Calculated properties

| Formula | Symmetry | Case | Functional | Remark | Result |
|---|---|---|---|---|---|
| wurtzite aluminium nitride | P6$_3$mc | complex of the hydrogen interstitial and a calcium-on-aluminum substitution, net spin 1 μB at charge -1 and 0 μB at charge -2 | DD-r2SCAN | one charge is never the lowest (negative U); the pair isn't bound at some charges | mass-weighted displacement ΔQ between charge states -1 and -2 1.61 amu^½ Å; largest atomic displacement between the -1 and -2 charge states 0.26 angstrom |
| monoclinic HfO2 | P21/c | N on O's site next to a vacancy of O, on the O site with 4 Hf neighbours at a mean 2.20 Å and the O site with 4 Hf neighbours at a mean 2.20 Å, net spin 1 μB at charge 0 and 0 μB at charge -1, in a metastable form at charge 0 | hybrid DFT (HSE06) | - | mass-weighted displacement ΔQ between charge states 0 and -1 2.82 amu^½ Å; largest atomic displacement between the 0 and -1 charge states 0.10 angstrom |
| 4H-carborundum | - | complex of a chlorine-on-carbon substitution and carbon on the silicon site, on the hexagonal site of C and the quasi-cubic site of Si, net spin 1 μB at charge 0 and 0 μB at charge -1 | HISS | the same atoms are lower as another defect; depends on the cell's size | mass-weighted displacement ΔQ between charge states 0 and -1 1.06 amu^½ Å; largest atomic displacement between the 0 and -1 charge states 0.13 angstrom |
| wurtzite gallium mononitride | P6$_3$mc | complex of a germanium-on-gallium substitution and a fluorine-on-nitrogen substitution, net spin 0 μB at charge +3 and 1 μB at charge +2 | DD-r2SCAN | one charge is never the lowest (negative U); the pair isn't bound at some charges | mass-weighted displacement ΔQ between charge states +3 and +2 4.03 amu^½ Å; largest atomic displacement between the +3 and +2 charge states 0.80 angstrom |
| sapphire (aluminum(III) oxide) | - | carbon-on-oxygen substitution, net spin 0 μB at charge +4 and 1 μB at charge +3 | hybrid DFT (HSE06) | it has rearranged away from the named sites; the same atoms are lower as another defect; an unsure charge correction | mass-weighted displacement ΔQ between charge states +4 and +3 1.91 amu^½ Å; largest atomic displacement between the +4 and +3 charge states 0.27 angstrom |